Simulation summary

PBEsol run on CaAu2AgZn2 (space group P-3m1) finished: V/N = 18.5 Å^3/atom